DFT results

[r2SCAN] Ir1 Nb1 Ti3 (space group P1̄, triclinic): plasma frequency = 3.20 eV, rms Fermi velocity = 2.51 ×10⁵ m/s, resistivity times mean free path = 13.1 ×10⁻¹⁶ Ω m², lowest plasma frequency = 2.78 eV, highest plasma frequency = 3.69 eV, resistivity times mean free path along best axis = 10.2 ×10⁻¹⁶ Ω m²
[r2SCAN] Ge2 Sc1 Zn1 (space group I4/mmm, tetragonal): plasma frequency = 5.19 eV, rms Fermi velocity = 7.90 ×10⁵ m/s, resistivity times mean free path = 15.6 ×10⁻¹⁶ Ω m², lowest plasma frequency = 4.44 eV, highest plasma frequency = 5.53 eV, resistivity times mean free path along best axis = 14.5 ×10⁻¹⁶ Ω m²
[r2SCAN] Al1 Nb14 W1 (space group P4/mmm, tetragonal): plasma frequency = 5.38 eV, rms Fermi velocity = 4.22 ×10⁵ m/s, resistivity times mean free path = 7.49 ×10⁻¹⁶ Ω m², lowest plasma frequency = 5.32 eV, highest plasma frequency = 5.52 eV, resistivity times mean free path along best axis = 7.03 ×10⁻¹⁶ Ω m²
[r2SCAN] RhZn3 (space group P63/mmc): plasma frequency = 6.22 eV, rms Fermi velocity = 7.39 ×10⁵ m/s, resistivity times mean free path = 9.86 ×10⁻¹⁶ Ω m², lowest plasma frequency = 5.62 eV, highest plasma frequency = 7.28 eV, resistivity times mean free path along best axis = 7.60 ×10⁻¹⁶ Ω m²
[r2SCAN] holmium diboride (space group P6/mmm, hexagonal): plasma frequency = 5.42 eV, rms Fermi velocity = 6.88 ×10⁵ m/s, resistivity times mean free path = 11.7 ×10⁻¹⁶ Ω m², lowest plasma frequency = 5.05 eV, highest plasma frequency = 5.60 eV, resistivity times mean free path along best axis = 10.7 ×10⁻¹⁶ Ω m²
[r2SCAN+rVV10] francium phosphide (space group P6₃/mmc, hexagonal): plasma frequency = 0.64 eV, rms Fermi velocity = 2.29 ×10⁵ m/s, resistivity times mean free path = 419 ×10⁻¹⁶ Ω m², lowest plasma frequency = 0.63 eV, highest plasma frequency = 0.64 eV, resistivity times mean free path along best axis = 412 ×10⁻¹⁶ Ω m²
[r2SCAN] Au1 Ba4 Ir1 (space group I4/mcm, tetragonal): plasma frequency = 2.32 eV, rms Fermi velocity = 4.10 ×10⁵ m/s, resistivity times mean free path = 39.2 ×10⁻¹⁶ Ω m², lowest plasma frequency = 2.31 eV, highest plasma frequency = 2.33 eV, resistivity times mean free path along best axis = 38.3 ×10⁻¹⁶ Ω m²
[r2SCAN] Y3Ag3Zn2 (space group P-62m): plasma frequency = 3.01 eV, rms Fermi velocity = 2.77 ×10⁵ m/s, resistivity times mean free path = 17.7 ×10⁻¹⁶ Ω m², lowest plasma frequency = 2.47 eV, highest plasma frequency = 3.87 eV, resistivity times mean free path along best axis = 11.5 ×10⁻¹⁶ Ω m²